rhombohedral NaLi₅Se₆ [R32] by DFT-PBEsol → formation energy per atom -0.9 eV atom⁻¹
trirutile-type Li₂TiF₆, at 3 GPa by DFT-HSE06 → calculated band gap E_g 6.8 eV
AuTaF6 [P42/mcm], on the lattice of AgTaF6 by r²SCAN0+SOC → calculated band gap E_g 4.2 eV
rhombohedral Bi₂RuAlO₆ [R-3] by WC → magnetic moment 0.1 μB per atom
monoclinic ordered Zr₀.₅Ti₀.₅B [P2₁/c] by DFT-r2SCAN → formation energy per atom -0.8 eV atom⁻¹
tetragonal FePb₂TaO₆ [I4/m] by DFT-r2SCAN (remark: not the ground state; without LO-TO splitting) → maximum zone-center phonon frequency (no LO-TO splitting) 810 cm-1
W3CrO12 [Cm], +1% biaxial strain in the (001) plane by DFT-PBEsol → volume 14 A^3/atom
hexagonal MgAuB₄ [P6/mmm] by DFT-PBEsol → DOS within ~0.2 eV of E_F 0.299 states/eV per atom
RbBrI6 [R-3m] by DFT (LDA) → hole effective mass (harmonic mean over directions) 1.413 m_e
rhombohedral LaNi₄Al₃ [R-3m] by DFT-r2SCAN → DOS within ~0.2 eV of E_F 0.529 states/eV per atom
tetragonal TaPd₆Zn [P4/mmm] by HSE12s → volume 15 A^3/atom
trigonal GeSi₅ [P3m1] by B3LYP → calculated band gap E_g 1.6 eV
orthorhombic Sr₂RuPdZn [Imm2] by MACE-MPA-0 (machine-learned potential) → bulk modulus 53 GPa
monoclinic ordered Sb₂S₁.₅Te₁.₅ [Cm] by rev-vdW-DF2 → volume 28 A^3/atom
tetragonal ordered Cd₀.₅Hg₀.₅Se [P-4m2] by DFT-HSE06 → calculated smallest valence-to-conduction band gap at the same k-point 0.677 eV
monoclinic C₂H₆O₆ [P2₁/c], at 1.5 GPa by DFT (LDA) → hole effective mass (harmonic mean over directions) 1.699 m_e